When the reaction Cu(dmap)2* → Cu(dmap)* + dmap* on Al-terminated θ-CuAl2(001) precovered with 15.9 Al per nm² (1.83 nm² cell, dmap: 1-dimethylamino-2-propoxide) is calculated with rev-vdW-DF2 (remark: this method missed its lab check on clean surfaces' barriers; an adsorbed state may be short-lived; the surface itself rearranges), the ETS − EIS, with the adsorbed reactant as initial state is 0.04 eV.

When epitaxial Os strained to the in-plane lattice of Cu(111) (2 monolayers) is calculated with r²SCAN+rVV10, the work function Φ is 5.22 eV, the d_min(first layer–Cu_sub) is 2.67 angstrom, the q_Bader per atom (first layer) is -0.02 e, the surface-layer spin moment per atom, magnitude, from Hirshfeld analysis is 0.00 μB and the Ed − EF of the surface layer is -2.31 eV.

When gaseous Co(NMe2)2 (name: bis(dimethylamido)cobalt) is calculated with binary-encounter-Bethe (BEB) theory on Hartree-Fock orbitals with an ωB97M-V threshold (remark: not checked against measurements; its ionization threshold is unsure; Hartree-Fock's electronic state may differ from DFT's), the total electron ionization cross section at 8 eV is 0.108 Å², the total electron ionization cross section at 10 eV is 0.593 Å², the total electron ionization cross section at 12 eV is 1.29 Å², the total electron ionization cross section at 15 eV is 2.81 Å², the total electron ionization cross section at 20 eV is 6.50 Å² and the total electron ionization cross section at 30 eV is 12.2 Å².

When the A step (close-packed, with a square microfacet) on the (111) surface of Cu (Fm-3m) (unreconstructed, one layer high) is calculated with RPBE on rescaled PBEsol geometries (remark: not checked against measurements; not resolved from the numerical error), the step-step interaction coefficient A (energy per unit length A/w², terrace width w) is 26 meV Å.

We ran TASK on defect complex of Al_Ga and F near the interface of amorphous Al2O3 on amorphous InGaZnO4 (2.2 Å into the amorphous InGaZnO4 from interface 1) (remark: one site in one model; a metastable level in HSE06; the glass itself may hold the carrier; the same calculation in HSE06 missed its lab check) and found that its ε(+1/0) − E_VBM, a-InGaZnO4 is 0.10 eV.

We ran PBEsol on rescaled r²SCAN geometries on interstitial H in Hf (P63/mmc) (under 1 bar of H2, if no compound forms) (remark: beyond the dilute limit, so only a formal value) and found that its log10 of the equilibrium concentration of dissolved H in atoms per host atom at 100 °C is 2.5, its log10 of the equilibrium concentration of dissolved H in atoms per host atom at 400 °C is 0.0 and its log10 of the equilibrium concentration of dissolved H in atoms per host atom at 800 °C is -1.1.

We ran scalar-relativistic r²SCAN on the ruthenium–lanthanum neutral-atom pair in isolation (lowest electronic state found, classical scattering by the repulsive part of the potential, Ru striking La at rest, by laboratory energy) (remark: not checked against measurements) and found that its Sn at 173 eV is 415 eV Å², its Sn at 518 eV is 857 eV Å², its Sn at 1728 eV is 1660 eV Å² and its Sn at 5183 eV is 2720 eV Å².

When one Ni atom on unsupported 1H-MoS2 monolayer with three S columns removed around a single ring is calculated with r²SCAN+rVV10 (remark: this method missed its lab check), the Eb at the lowest-energy site, relative to the free atom (positive = bound) is 4.58 eV, the ETS (through-sheet penetration, free atom = 0) is -3.88 eV, the lowest-energy-site energy with respect to bulk nickel is 0.27 eV, the ETS for penetration vs. bulk Ni is 0.97 eV, the energy of the most strongly bound site measured from the adatom state on the pristine sheet is -1.31 eV and the energy difference between the penetration transition state and an adatom on the pristine sheet, positive if the transition state is higher is -0.61 eV.